V3Ni13Zn2 (space group Cmmm), (010) surface / r²SCAN / work function 4.64 eV